Crystal	Space group	Theory	Remark	Result
AgZn3InS5	P1	r²SCAN	signs depend on the cell's orientation	d31 coefficient 0.3 pC/N; d32 coefficient -0.2 pC/N; d33 coefficient -0.1 pC/N; d34 coefficient 0.2 pC/N; d35 coefficient -6.3 pC/N; d36 coefficient -0.1 pC/N
Cu3Fe4V6O24	#1	r2SCAN+U and HSE06	signs depend on the cell's orientation	d11 coefficient -0.7 pC/N; d12 coefficient 0.1 pC/N; d13 coefficient 0.5 pC/N; d14 coefficient 0.7 pC/N; d15 coefficient -0.6 pC/N; d16 coefficient -0.6 pC/N
Sr6Nb2O11	#1	r²SCAN	signs depend on the cell's orientation	d21 coefficient 0.8 pC/N; d22 coefficient -1.6 pC/N; d23 coefficient 0.7 pC/N; d24 coefficient 0.0 pC/N; d25 coefficient -1.8 pC/N; d26 coefficient -0.6 pC/N
ZnAl2TeSe3	#1	r2SCAN+rVV10 and r2SCAN	signs depend on the cell's orientation	d21 coefficient -0.1 pC/N; d22 coefficient -0.1 pC/N; d23 coefficient 0.1 pC/N; d24 coefficient 0.2 pC/N; d25 coefficient 2.4 pC/N; d26 coefficient -0.2 pC/N
CaWON2	#1	r²SCAN	signs depend on the cell's orientation	d11 coefficient -8.8 pC/N; d12 coefficient 5.9 pC/N; d13 coefficient -1.5 pC/N; d14 coefficient -10.4 pC/N; d15 coefficient -41.6 pC/N; d16 coefficient -16.8 pC/N
LaTiTaO6	#5	r²SCAN	signs depend on the cell's orientation	d34 coefficient -0.3 pC/N; d36 coefficient 2.2 pC/N
Ga3AsSe3	#8	r2SCAN+rVV10 and r2SCAN	signs depend on the cell's orientation	d31 coefficient 0.6 pC/N; d32 coefficient 1.2 pC/N; d33 coefficient -0.3 pC/N; d35 coefficient -1.2 pC/N
Co2ScSnO6	#146	r2SCAN+U and HSE06	signs depend on the cell's orientation	d11 coefficient 0.1 pC/N; d14 coefficient -0.8 pC/N; d15 coefficient 1.0 pC/N; d22 coefficient 1.9 pC/N; d31 coefficient 0.2 pC/N; d33 coefficient -4.3 pC/N
ordered Ge0.1875Si0.8125	#1	r²SCAN	signs depend on the cell's orientation	d11 coefficient 0.0 pC/N; d12 coefficient 0.0 pC/N; d13 coefficient 0.0 pC/N; d14 coefficient 0.0 pC/N; d15 coefficient 0.0 pC/N; d16 coefficient 0.0 pC/N
ordered RuAs0.5P1.5	#6	r²SCAN	signs depend on the cell's orientation	d31 coefficient -0.1 pC/N; d32 coefficient -0.2 pC/N; d33 coefficient -0.1 pC/N; d35 coefficient 0.0 pC/N
HfZr2Ni4Bi4	#121	r²SCAN	signs depend on the cell's orientation	d14 coefficient -2.6 pC/N; d36 coefficient -2.1 pC/N
Mg3ZnO4	P-43m	r²SCAN	signs depend on the cell's orientation	d14 coefficient 9.5 pC/N
CsIO3 (cesium iodate)	#31	r²SCAN	signs depend on the cell's orientation	d15 coefficient -42.9 pC/N; d24 coefficient -8.7 pC/N; d31 coefficient -7.9 pC/N; d32 coefficient 8.8 pC/N; d33 coefficient -16.9 pC/N
Ba5(BO3)3(CN)	C2221	r²SCAN	signs depend on the cell's orientation	d14 coefficient 3.6 pC/N; d25 coefficient 13.6 pC/N; d36 coefficient -5.5 pC/N
Rb3VO(CO3)(O2)2	#8	r²SCAN	signs depend on the cell's orientation	d31 coefficient 1.6 pC/N; d32 coefficient -4.1 pC/N; d33 coefficient 3.5 pC/N; d35 coefficient 3.8 pC/N
brownmillerite Ca2Cr2O5	-	r2SCAN+U and HSE06	signs depend on the cell's orientation	d15 coefficient -5.5 pC/N; d24 coefficient -0.6 pC/N; d31 coefficient -2.6 pC/N; d32 coefficient -0.8 pC/N; d33 coefficient 2.3 pC/N
Li6AsS5I	#9	r²SCAN	signs depend on the cell's orientation	d11 coefficient -3.7 pC/N; d12 coefficient 6.4 pC/N; d13 coefficient -1.6 pC/N; d15 coefficient -9.9 pC/N; d24 coefficient -8.4 pC/N; d26 coefficient 13.1 pC/N
LaRhSbO6	#149	PBEsol+U	signs depend on the cell's orientation	d14 coefficient 4.7 pC/N; d22 coefficient -3.8 pC/N
wurtz-stannite Li2CdGeO4	-	r²SCAN	signs depend on the cell's orientation	d15 coefficient 8.7 pC/N; d24 coefficient 14.7 pC/N; d31 coefficient 5.6 pC/N; d32 coefficient 5.6 pC/N; d33 coefficient -11.8 pC/N
SrCaCrNbO6	#7	r2SCAN+U and HSE06	signs depend on the cell's orientation	d31 coefficient -0.2 pC/N; d32 coefficient 0.1 pC/N; d33 coefficient 0.1 pC/N; d35 coefficient -0.1 pC/N
GdY3O6	C2	r2SCAN and HSE06	signs depend on the cell's orientation	d14 coefficient 0.0 pC/N; d16 coefficient 0.1 pC/N; d21 coefficient 0.0 pC/N; d22 coefficient 0.2 pC/N; d23 coefficient 0.0 pC/N; d25 coefficient 0.0 pC/N
Bi3FeO7	#4	r2SCAN+U and PBEsol+U	signs depend on the cell's orientation	d14 coefficient -0.3 pC/N; d16 coefficient -7.7 pC/N; d21 coefficient 2.6 pC/N; d22 coefficient -8.0 pC/N; d23 coefficient -1.8 pC/N; d25 coefficient 0.3 pC/N
La5Gd3O12	#1	r2SCAN and HSE06	signs depend on the cell's orientation	d21 coefficient 0.0 pC/N; d22 coefficient -0.2 pC/N; d23 coefficient -0.1 pC/N; d24 coefficient -0.3 pC/N; d25 coefficient -0.3 pC/N; d26 coefficient -0.4 pC/N
MgMn2Si4O12	#5	r2SCAN+U and HSE06	signs depend on the cell's orientation	d14 coefficient -0.4 pC/N; d16 coefficient 2.2 pC/N; d21 coefficient 1.0 pC/N; d22 coefficient 1.7 pC/N; d23 coefficient -0.7 pC/N; d25 coefficient -2.1 pC/N
SrBe3O4	#190	r²SCAN	signs depend on the cell's orientation	d11 coefficient 0.4 pC/N
K5La4Si4O16F	#82	r²SCAN	signs depend on the cell's orientation	d14 coefficient 0.2 pC/N; d15 coefficient -1.1 pC/N; d31 coefficient 2.0 pC/N; d36 coefficient 2.9 pC/N
CaZrV2O8	#119	r²SCAN	signs depend on the cell's orientation	d15 coefficient 1.1 pC/N; d31 coefficient -0.6 pC/N
GeSi7	P-43m	r²SCAN	signs depend on the cell's orientation	d14 coefficient 0.1 pC/N
NaSm3GeS7	P63	r²SCAN	signs depend on the cell's orientation	d14 coefficient -2.2 pC/N; d15 coefficient -4.7 pC/N; d31 coefficient -15.4 pC/N; d33 coefficient 37.8 pC/N
InGaCrF6	#5	r2SCAN+U and HSE06	signs depend on the cell's orientation	d14 coefficient -2.0 pC/N; d16 coefficient 7.4 pC/N; d21 coefficient 3.1 pC/N; d22 coefficient -0.3 pC/N; d23 coefficient 5.5 pC/N; d25 coefficient 2.8 pC/N
CsBe2(BO3)F2	R32	r²SCAN	signs depend on the cell's orientation	d11 coefficient 0.1 pC/N; d14 coefficient -0.9 pC/N
chalcopyrite copper indium sulfide	-	r²SCAN	signs depend on the cell's orientation	d14 coefficient 5.4 pC/N; d36 coefficient 8.4 pC/N